DFT results

C$_5$Cl$_3$MnO$_5$Sn (space group P2$_1$/c), -1% biaxial strain in the (001) plane / r2SCAN+rVV10 / longest Mn bond length in the first coordination shell 1.855 Å
CrMn2I6 (space group C2/m), -0.5% biaxial strain in the (001) plane / r2SCAN+rVV10 / longest Mn bond length in the first coordination shell 2.924 Å / (001) out-of-plane strain 0.313 %
Mn$_3$Al$_5$ (space group Cmmm), +1.5% biaxial strain in the (001) plane / PBEsol / longest Mn bond length in the first coordination shell 2.760 Å / (001) out-of-plane strain -1.266 %
MnTe$_2$ (space group Cmce) / rev-vdW-DF2 / longest Mn bond length in the first coordination shell 2.666 Å
Mn3B4 (space group Immm), at 8 GPa / r2SCAN / longest Mn bond length in the first coordination shell 2.338 Å / volumetric change -3.205 %
MnPdNi (space group C2/m), at 5 GPa / r2SCAN / longest Mn bond length in the first coordination shell 2.792 Å / volumetric change -2.971 %
Fe$_2$PdMn$_6$ (space group C2/m), +1.6% biaxial strain in the (001) plane / PBEsol (remark: not the ground state; doubtful) / longest Mn bond length in the first coordination shell 2.730 Å / (001) out-of-plane strain -1.343 %
thortveitite-type Mn$_2$V$_2$O$_7$, -0.8% biaxial strain in the (001) plane / HSE06 / longest Mn bond length in the first coordination shell 2.303 Å / (001) out-of-plane strain 0.782 %
CuMnO$_2$ (space group P$\bar{1}$), -1% biaxial strain in the (001) plane / r2SCAN / longest Mn bond length in the first coordination shell 1.932 Å / (001) out-of-plane strain 0.524 %
Ba$_2$MnSe$_4$ (space group Fmmm), -1% uniaxial strain along [100] / r2SCAN (remark: not the ground state) / longest Mn bond length in the first coordination shell 2.581 Å / average lateral strain 0.253 %
Fe$_2$Mn (space group C2/m), +3% uniaxial strain along [010] / PBEsol / longest Mn bond length in the first coordination shell 2.491 Å / average lateral strain -0.971 %
MnB (space group Cmcm) / PBEsol / longest Mn bond length in the first coordination shell 2.172 Å
V$_2$MnSn$_5$Si (space group C2), +2.4% biaxial strain in the (001) plane / r2SCAN / longest Mn bond length in the first coordination shell 3.207 Å / (001) out-of-plane strain -2.428 %
C$_{12}$H$_{14}$MnN$_4$O$_{14}$ (space group P$\bar{1}$), at 0.5 GPa / r2SCAN+rVV10 / longest Mn bond length in the first coordination shell 2.183 Å / volumetric change -2.326 %
CdMnSe$_2$ (space group Cm), -0.8% biaxial strain in the (001) plane / r2SCAN / longest Mn bond length in the first coordination shell 2.559 Å / (001) out-of-plane strain 0.801 %
Ir4Mn (space group C2/m), at 4 GPa / PBEsol / longest Mn bond length in the first coordination shell 2.681 Å / volumetric change -1.173 %